| compound | case | method | ΔEm for migration in the (0 0 1) plane [eV] |
|---|---|---|---|
| ordered zinc-blende In₀.₅Ga₀.₅As | Ge interstitial migration, 2+ charge state | HSE06 | 1.18 |